Formula  Space group  Functional  Remark  Volume [Å³/atom]
Ti3PdAl2  Cmmm  EAM (force field)  doubtful: it relaxed to a cell whose proportions differ from the given one's by over 8%  17.1